First-principles data

- ordered Sn0.1875Ge0.8125 (No. 8), neutral germanium vacancy (V(Ge)) (site 4 of 13), 48 atoms/cell: DFT (r2SCAN) mean density of states in a window of roughly ±0.4 eV centred on E_F 0.142 states/eV per atom
- W2S2SeTe (No. 8), two-dimensional structure, 2L: MS-B86bl (remark: doubtful) conduction band minimum below the vacuum level 4.8 eV
- Mn5Si3-type Zr5Si3 (P63/mcm): r2SCAN+SOC mean density of states in a window of roughly ±0.4 eV centred on E_F 0.467 states/eV per atom
- Cs2AuBi (Cmcm), P substituting for Bi, 1 in 8: DFT (LDA) (remark: doubtful: it includes the strain energy of another functional's geometry) substitutional energy -0.2 eV
- NiIn3 (No. 136): DFT-PBEsol bulk modulus B_0 73 GPa
- Hf2TiMo3N6 (No. 1), neutral nitrogen vacancy (V(N)) (site 1 of 2), 36 atoms/cell: DFT (r2SCAN) mean outward displacement of first-shell atoms from the defect site 0.042 Å, maximum change in position of a host atom 0.092 Å
- Au6AgSn5 (No. 6): DFT (r2SCAN) (remark: doubtful: the cells may differ in a second way, such as a distortion that only some of them made, so their differences needn't come from the stated change) unit cell dimension a 4.223 Å, cell parameter along the b axis 5.678 Å, c-axis lattice parameter 11.32 Å
- YSc2Cu (Cmcm), neutral Sc-on-Y antisite, 32-atom cell: DFT (r2SCAN) maximum change in position of a host atom 0.095 Å
- Ba3Au3In6Si2Ge (Fmm2): DFT (r2SCAN) volume per atom 25 Å^3/atom
- In2Al3P5 (C2), Ge substituting for In, 1 in 6: optB88-vdW total magnetic moment per cell 0.973 μB, maximum site-projected spin moment 0.138 μB
- zeta′-Au5Sn, (10-10) face, 8.8 Å thick film: DFT-PBEsol surface energy 0.9 J m⁻²
- Y2IrRh3Ge4 (No. 115), neutral yttrium vacancy (V(Y)), 30 atoms/cell: DFT (r2SCAN) mean density of states in a window of roughly ±0.4 eV centred on E_F 0.414 states/eV per atom
- Ru2FeAl (No. 123), neutral iron vacancy (V(Fe)), 32-atom host supercell, chemical potentials taken from the elemental phases: DFT (r2SCAN) formation enthalpy 2.9 eV
- RuNi5Al6 (No. 65), (010) face, 18.4 Å thick film: DFT (LDA) work function Φ 4.8 eV
- WRh2Al (No. 123): DFT-PBEsol mean density of states in a window of roughly ±0.4 eV centred on E_F 0.381 states/eV per atom
- MoI3 (No. 59), neutral iodine vacancy (V(I)) (site 3 of 4), 32 atoms/cell: r2SCAN+rVV10 mean outward displacement of first-shell atoms from the defect site 0.081 Å, maximum change in position of a host atom 0.230 Å